Computed values

BaIr2Si2 in P21/c, (110) surface, ending in Ba over BaSi
functional: r2SCAN
displacement of surface barium atoms away from the middle of the slab: 0.04 angstrom

rutile-type CoF2, (110) slab, top layer F, then Co2F2
functional: r2SCAN+U
displacement of surface fluorine atoms away from the middle of the slab: -0.04 angstrom

In3AsSe2S in #31, (010) slab, top layer InAs, then InS
functional: r2SCAN+rVV10
displacement of surface arsenic atoms away from the middle of the slab: 0.22 angstrom
displacement of surface indium atoms away from the middle of the slab: -0.69 angstrom

NiSeO3 in Pnma, (110) surface, ending in half a plane of Se2O2 over O
functional: r2SCAN+U
displacement of surface selenium atoms away from the middle of the slab: -0.01 angstrom
displacement of surface oxygen atoms away from the middle of the slab: -0.12 angstrom

Rb2V3O8 in P4bm, (100) surface, ending in O over Rb
functional: r2SCAN+U
displacement of surface oxygen atoms away from the middle of the slab: -0.12 angstrom

IrCuZn2 in #123, (001) slab, top layer half a layer of Zn, then IrCu
functional: r2SCAN
displacement of surface zinc atoms away from the middle of the slab: -0.24 angstrom

Ir3Ge in #140, (110) slab, top layer half a layer of Ir, then Ir
functional: r2SCAN
displacement of surface iridium atoms away from the middle of the slab: -0.34 angstrom

Sc5SeS4 in Immm, (001) surface, ending in half a plane of ScSe over S
functional: r2SCAN
displacement of surface scandium atoms away from the middle of the slab: -0.40 angstrom
displacement of surface selenium atoms away from the middle of the slab: 0.19 angstrom

PtGaTaO6 in #102, (100) slab, top layer 3 O, then PtGaTa
functional: r2SCAN
displacement of surface oxygen atoms away from the middle of the slab: 0.10 angstrom

CrNb3S6 in #182, (0001) slab, top layer half a layer of Cr, then 3 S
functional: r2SCAN
displacement of surface chromium atoms away from the middle of the slab: -0.21 angstrom

Mg2Au in #62, (100) slab, top layer Mg, then Mg
functional: r2SCAN
displacement of surface magnesium atoms away from the middle of the slab: -0.19 angstrom

BaVO2(PO4) in #14, (001) slab, top layer O, then BaV
functional: r2SCAN
displacement of surface oxygen atoms away from the middle of the slab: 0.59 angstrom

Zn3Sn2O7 in #36, (110) slab, top layer O, then Zn
functional: r2SCAN
displacement of surface oxygen atoms away from the middle of the slab: 0.09 angstrom

SrIr in #63, (110) slab, top layer Sr, then Ir
functional: r2SCAN
displacement of surface strontium atoms away from the middle of the slab: -0.11 angstrom

La3Nb2N6 in #139, (001) slab, top layer N, then La
functional: r2SCAN
displacement of surface nitrogen atoms away from the middle of the slab: -0.02 angstrom

B2 TiIr, (110) slab, top layer TiIr, then TiIr
functional: r2SCAN
displacement of surface titanium atoms away from the middle of the slab: 0.10 angstrom
displacement of surface iridium atoms away from the middle of the slab: -0.20 angstrom